Task: estimate the transition-state theory on r2SCAN+rVV10 result for the reaction Si-O + HCl → Si-Cl + H-O of one molecule with one Si-O bond in densified amorphous SiO2 (at one 1.62 Å bond picked as typical, with the attacked Si bonded to 4 O, and the leaving O to 2 Si at an angle of 139° to the bond) (remark: not checked against measurements; the glass is a bond-switching model; the attacked bond doesn't fully break; no tunnelling or back reaction).
Answer: common logarithm of the preexponential factor A in s⁻¹ (T = 25 °C, zero-point contribution included) 13.9, log10 of the first-order rate constant in s⁻¹ at 400 °C for a molecule adjacent to the bond 2.3, decadic logarithm of the rate in s⁻¹, normalised per bond, with the dissolved molecules in equilibrium with 1 bar of gas at 400 °C -11.2, common logarithm of the preexponential factor A in s⁻¹ (T = 400 °C, zero-point contribution included) 13.3, log10 of the first-order rate constant in s⁻¹ at 900 °C for a molecule adjacent to the bond 6.8 and decadic logarithm of the rate in s⁻¹, normalised per bond, with the dissolved molecules in equilibrium with 1 bar of gas at 900 °C -4.1

Q: What does r2SCAN give for an ordered alloy with Ir substituting for 1 of 16 Ru atoms in ruthenium (Ru) (P63/mmc) (neutral Ru15Ir cell of symmetry P-6m2, in tension along [0001], other stresses relaxed)?
A: The strain energy at 11% tensile strain is 241.2 meV/atom, the strain energy at 12.5% tensile strain is 294.5 meV/atom and the strain energy at 15% tensile strain is 380.5 meV/atom.

Q: What does HSE06 on r2SCAN geometries give for an O atom (bonded to 3 Ga and 1 Zn; 3.47 Å from the defect) at interstitial H (charge -1; as a hydroxyl; nearest metals Ga at 2.4 Å, In at 2.4 Å, Ga at 2.5 Å, Zn at 2.6 Å and Ga at 2.7 Å) in amorphous oxide with a metal composition of In:Ga:Zn = 1:4:1 (remark: such values missed their lab check; a learned potential made the glass; metals trap two of the electrons, and in HSE06 such forms are almost never as stable as charge +1)?
A: The ¹⁷O NMR quadrupolar coupling parameter C_Q is -1.14 MHz.

Q: What does RPBE on r2SCAN geometries give for Ta impurity in cubic AlSc (Pm-3m) (rich limits set by the pure elements or spontaneous vacancies, ignoring other compounds) (remark: the same calculation in r2SCAN missed its lab check)?
A: The activation energy for Sc-vacancy-mediated diffusion at equilibrium under Sc-rich conditions, referenced to the most stable site is 4.13 eV and the equilibrium activation energy for diffusion by the Sc vacancy mechanism, relative to its most stable site (Al-rich limit) is 1.61 eV.

Task: estimate the r2SCAN+rVV10 on r2SCAN geometries result for cleavage through a sheet of Pb on Rh sites in the (111) plane of Rh (Fm-3m) (4.0 Pb per nm² or 1 per 4 primitive cells of the plane, neutral cell, cut between atomic planes 2.19 Å apart) (remark: the same calculation in r2SCAN missed its lab check; r2SCAN probably overstates the clean faces' magnetism).
Answer: change in relaxed cleavage energy per lead atom (energy of segregation from the crystal to the cleaved surface, negative means embrittlement) -2.29 eV and relative change in relaxed cleavage energy compared with the pristine crystal -27.5 %

Task: estimate the r2SCAN result for an O atom (bonded to 2 In and 2 Zn; 3.60 Å from the defect) at interstitial H (charge -1; as a hydroxyl; nearest metals Ga at 2.5 Å, In at 2.6 Å, Zn at 2.6 Å, Zn at 3.0 Å and In at 3.1 Å) in amorphous In-Ga-Zn oxide (In:Ga:Zn = 3:2:1) (remark: such values missed their lab check; a learned potential made the glass; it may ionize in a larger cell; metals trap two of the electrons, and in HSE06 such forms are almost never as stable as charge +1; includes a lasting rearrangement of the glass).
Answer: ¹⁷O NMR quadrupolar coupling parameter C_Q -2.67 MHz and EFG tensor asymmetry 0.41

Q: What does rev-vdW-DF2//r2SCAN+rVV10 give for SiHMe3 adsorbed on fluorinated rutile SnO2(110), with 4.7 terminal F and 4.7 bridging F per nm² (coverage 0.78 per nm², reacted: split into SiC2H6 (on F) and CH4 (unbound), 1 Si-H and 1 Si-C bonds opened and 1 C-H bond formed) (remark: not checked against measurements; electrons probably enter the slab's conduction band, so it's sensitive to the cell and method; depends on the slab's thickness; other products may be lower)?
A: The ΔE_ads, reactive, from the gas phase (exothermic < 0) is -3.47 eV.

Q: What does r2SCAN+rVV10 on r2SCAN geometries give for interstitial Ni in amorphous Al2SiO5 (charge +1, Fermi level at mid-gap, mean over cells' lowest sites) (remark: not checked against measurements; a learned potential made the glass)?
A: The E_sol vs. bulk Ni is 1.43 eV and the E_sol vs. isolated Ni atom is -3.42 eV.

Task: estimate the LDA result for beryllium and hafnium co-doped zinc blende AlN, 12.5 at.% Be and 12.5 at.% Hf on the cation sublattice (stress-free, one quasi-random Al36Be6Hf6N48 cell) (remark: not checked against measurements).
Answer: a-axis length 4.367 angstrom

Task: estimate the optB88-vdW//rev-vdW-DF2 result for the reaction H2* → 2 H* on Al-terminated γ-TiAl(110) precovered with 7.3 I per nm² (1.37 nm² cell) (remark: the same calculation in rev-vdW-DF2 missed its lab check on clean surfaces' barriers; the surface itself rearranges; counts from the reactant's rearranged layer; the search may have missed a lower arrangement of the layer; may include a further rebuilding of the surface; the saddle is mainly another motion than the bond's breaking).
Answer: transition-state energy referenced to the vapor-phase reactant 0.83 eV

Q: What does PBEsol on HSE06 geometries give for the C-Y pair (C_O–Y_Hf) in orthorhombic hafnium oxide (HfO2) (Pca21) (charge 0, spin 1/2, on the O site with 4 Hf at a mean 2.18 Å, about C1 symmetry, nucleus: O with 3 Hf at 2.04 to 2.14 Å, 2.68 Å from the atom with the most spin) (remark: the electron may be partly the host's own)?
A: The ¹⁷O isotropic hyperfine coupling constant is -9.15 MHz, the anisotropic part b of the ¹⁷O hyperfine interaction (A∥ = a_iso + 2b) is -6.00 MHz, the oxygen-17 quadrupole coupling constant (QCC) is 1.22 MHz and the net spin within the atom's Voronoi cell is 0.043 electrons.

Q: What does r2SCAN give for (10-10) cleavage with C replacing N atoms at the fracture plane in hexagonal aluminum nitride (AlN) (P63mc) (wurtzite structure, 1.62 C per nm² or 1 per 4 primitive cells of the plane, neutral cell, cut between atomic planes 1.79 Å apart, with Al and N outermost on both sides)?
A: The unrelaxed E_sep (opening δ = 0.25 Å) is 0.576 J/m2, the unrelaxed E_sep (opening δ = 0.45 Å) is 1.415 J/m2, the unrelaxed E_sep (opening δ = 0.65 Å) is 2.274 J/m2, the unrelaxed E_sep (opening δ = 0.9 Å) is 3.212 J/m2, the unrelaxed E_sep (opening δ = 1.4 Å) is 4.503 J/m2 and the unrelaxed E_sep (opening δ = 2.2 Å) is 5.396 J/m2.